| Compound | System | Functional | Distance from the sheet's mid-plane [angstrom] | QTAIM charge of Pd [e] | Hirshfeld spin population of Pd, N↑ − N↓ [Bohr magnetons] | Total magnetic moment [Bohr magnetons] | Minimum Pd–H distance [angstrom] | ΔE_def(sheet) [eV] |
|---|---|---|---|---|---|---|---|---|
| one Pd atom adsorbed on free-standing monolayer h-BN with a six-atom (one-ring) hole whose 6 rim atoms are each capped by one H | at the saddle point for penetration through the sheet | r2SCAN+rVV10 | 0.10 | -0.01 | 0.00 | 0 | 1.83 | 0.21 |